Calculated properties

Ag2CuSn in P-6m2 | PET-MAD-S 1.6 (machine-learned potential) | formation energy: 0.20 eV per atom
Al₂TeSe in #160 | RPBE (remark: doubtful: it includes the strain energy of another functional's geometry) | formation energy: -0.50 eV per atom
CuMnSbO4 in Pnma | PBE+U | formation energy: -1.49 eV per atom
In₅Ga₃Te₈ in #5 | SevenNet-l3i5 (machine-learned potential) | formation energy: -0.27 eV per atom
Zn₃SeTe₂ in #156 | DFT (PBEsol) | formation energy: -0.46 eV per atom
TaNF in #65 | DFT (PBEsol) | formation energy: -1.47 eV per atom
Li₂HfO₃ in #15 | DFT (PBE) (remark: doubtful: it includes the strain energy of another functional's geometry) | formation energy: -2.75 eV per atom; vs expt.: formation enthalpy = -1774 kJ/mol (monoclinic, 298 K)
GaBNP in #156 | DFT (PBEsol) | formation energy: -0.49 eV per atom
SnSi4C2Ge3 in R3m | SevenNet-0 (machine-learned potential) (remark: doubtful: it includes the strain energy of another functional's geometry) | formation energy: 0.29 eV per atom
In₂ZrN₂S₂ in #187 | RPBE (remark: doubtful: it includes the strain energy of another functional's geometry) | formation energy: -0.27 eV per atom
Pd3Ru2PtSi3 in Amm2 | DFT (PBEsol) | formation energy: -0.56 eV per atom
Cs2NaMnF6 in C2/m | PBE+U | formation energy: -2.99 eV per atom